| crystal | symmetry | case | theory | remark | result |
|---|---|---|---|---|---|
| RbNaCuP | P21/m | neutral Cu vacancy, 32-atom cell | r2SCAN | - | net spin magnetization integrated over the cell 1 μB; highest spin moment of any atom 0.134 μB |
| monoclinic Na3ScF6 | No. 14 | Ti on the Sc site, 1 in 4 | PBEsol | - | net spin magnetization integrated over the cell 1 μB; highest spin moment of any atom 0.750 μB |
| orthorhombic TaVO5 | No. 26 | neutral O-site vacancy (site 5 of 5), 28-atom cell | PBEsol | - | net spin magnetization integrated over the cell 2 μB; highest spin moment of any atom 0.657 μB |
| monoclinic Cu2BiO4 | No. 15 | Pb on the Bi site, 1 in 4 | HISS | - | net spin magnetization integrated over the cell 3 μB; highest spin moment of any atom 0.711 μB |
| orthorhombic CsCuS | No. 63 | neutral Cu-site vacancy, 36-atom cell | PBEsol | doubtful: the moment doesn't fit the electron count, so bands are partly filled on this k-mesh | net spin magnetization integrated over the cell 0.888 μB; highest spin moment of any atom 0.078 μB |
| inverse perovskite Ce3AlC | - | Zn on the Al site, 1 in 8 | PBEsol | doubtful | net spin magnetization integrated over the cell 8.329 μB |
| monoclinic In4Al3P3As4 | No. 8 | Pb on the In site (site 3 of 4), 1 in 12 | HSE06 | doubtful | net spin magnetization integrated over the cell 0.500 μB; highest spin moment of any atom 0.074 μB |
| tetragonal MnPtNi2 | No. 123 | neutral O interstitial, 32-atom cell | PBEsol | doubtful: two programs disagree under PBEsol | net spin magnetization integrated over the cell 37.14 μB; highest spin moment of any atom 3.272 μB |
| hexagonal La3NiInS7 | No. 173 | - | SOGGA | - | net spin magnetization integrated over the cell 4 μB; highest spin moment of any atom 1.209 μB |
| 8H-SiC | No. 186 | Pd on the Si site (site 1 of 4), 12.5% Pd | B3PW91 | doubtful | net spin magnetization integrated over the cell 0.400 μB; highest spin moment of any atom 0.114 μB |
| S4O15I2 | P1 | Se substituting for I (site 1 of 2), 25% Se | r²SCAN+rVV10 | - | net spin magnetization integrated over the cell 1 μB |
| FeIr6Pt | P4/mmm | neutral Fe vacancy, 32-atom cell | rMS-RPBEl | doubtful | net spin magnetization integrated over the cell 7.839 μB |
| rhombohedral Tl2InBiBr6 | No. 146 | neutral H interstitial, 30-atom cell | BEEF-vdW | - | net spin magnetization integrated over the cell 1 μB; highest spin moment of any atom 0.291 μB |
| Sr-hardystonite (Sr2ZnSi2O7) | - | Bi on the Si site, 1 in 8 | GAM | - | net spin magnetization integrated over the cell 0.999 μB; highest spin moment of any atom 0.337 μB |
| weberite-type Ag2CoAlF7 | - | neutral Ag-site vacancy (4-fold site), 44-atom cell | r²SCAN+rVV10 | - | net spin magnetization integrated over the cell 13 μB; highest spin moment of any atom 2.874 μB |
| monoclinic In3PAs2 | No. 6 | Fe on the In site (site 3 of 6), 4.17% Fe | r²SCAN+rVV10 | - | net spin magnetization integrated over the cell 5 μB; highest spin moment of any atom 3.590 μB |
| HfTi2VO8 | Cm | neutral O vacancy (site 8 of 8), 36-atom cell | r2SCAN | - | net spin magnetization integrated over the cell 5 μB; highest spin moment of any atom 1.406 μB |
| dolerophanite (Cu2SO5) | - | F on the O site (site 3 of 4), 1 in 20 | r2SCAN | - | net spin magnetization integrated over the cell 7 μB; highest spin moment of any atom 0.650 μB |
| BaBS3 | P1 | neutral B vacancy (site 2 of 2), 30-atom cell | PBEsol | doubtful: the moment doesn't fit the electron count, so bands are partly filled on this k-mesh | net spin magnetization integrated over the cell 0.656 μB; highest spin moment of any atom 0.402 μB |
| triclinic RbMnI3 | No. 2 | neutral I-site vacancy (2-fold site), 30-atom cell | PBEsol | - | net spin magnetization integrated over the cell 1 μB; highest spin moment of any atom 4.307 μB |
| triclinic BiO2 | No. 2 | Pd on the Bi site (6-fold site), 1 in 12 | r2SCAN | - | net spin magnetization integrated over the cell 1 μB; highest spin moment of any atom 0.204 μB |
| monoclinic TiS3 | No. 11 | Co on the S site (site 3 of 3), 1 in 24 | r²SCAN+rVV10 | - | net spin magnetization integrated over the cell 1 μB; highest spin moment of any atom 1.819 μB |
| orthorhombic Ca3MgO4 | No. 47 | Au on the Mg site, 1 in 4 | PBEsol+SOC | - | net spin magnetization integrated over the cell 0.987 μB; highest spin moment of any atom 0.438 μB; magnitude of the largest atomic orbital magnetic moment 0.298 μB |
| Cs2SnCl2At2 | I4/mmm | Ga substituting for Sn, 1 in 5 | LDA | doubtful | net spin magnetization integrated over the cell 0.500 μB; highest spin moment of any atom 0.166 μB |